{"formula": "excess Ir atom in non-crystalline Ta2O5", "case": "charge -1, mean over cells' lowest sites", "xc": "r2SCAN meta-GGA", "remark": "this method missed its lab check; a learned potential made the glass", "minimum interatomic distance to Ir [Å]": 2.01}
{"formula": "the reaction Ni(CH2CHCH2)2* → Ni(CH2CHCH2)* + CH2CHCH2* on Al/Ni-terminated NiAl(110) precovered with 22.4 Ni per nm²", "case": "0.94 nm² cell", "xc": "harmonic transition-state theory on r2SCAN+rVV10//rev-vdW-DF2", "remark": "the same calculation in rev-vdW-DF2 missed its lab check on clean surfaces' barriers; the barrier may be too high, as the path starts above the reactants' lowest state; the saddle has no imaginary mode on a rigid slab; the surface itself rearranges; may include the slab's own magnetism; the layer rearranges into a higher form than its reference, and a lower one may exist; the saddle is mainly another motion than the bond's breaking; may be too fast, as any rise to the separated fragments isn't counted", "log10 of the reaction probability per incident gas molecule at 300 °C": 0.0}
{"formula": "diamond cubic Si", "sg": "Fd-3m", "case": "Au on Si's site next to B on Si's site, net spin 1 μB at charge +1 and 2 μB at charge 0", "xc": "HSE06 hybrid DFT", "remark": "the spin is unsure", "ΔQ (+1/0) [amu^½ Å]": 1.36, "largest single-atom relaxation between charge states +1 and 0 [Å]": 0.08}
{"formula": "ditantalum nitride", "sg": "P-31m", "case": "diffusion of interstitial helium, in the fastest direction, within the (001) plane", "xc": "RPBE + harmonic transition-state theory on rescaled r2SCAN geometries and vibrations", "remark": "not checked against measurements; most of the impurity would be trapped at vacancies, so a measured diffusivity would be lower; reaching this path from the most stable site may cost more", "log10 diffusivity (m²/s, T = 100 °C)": -9.4, "log10 diffusivity (m²/s, T = 400 °C)": -8.3, "log10 diffusivity (m²/s, T = 800 °C)": -7.8, "diffusion Ea (local Arrhenius slope, 400 °C) [eV]": 0.18, "base-10 logarithm of the Arrhenius prefactor for diffusion in m²/s at 400 °C": -6.9}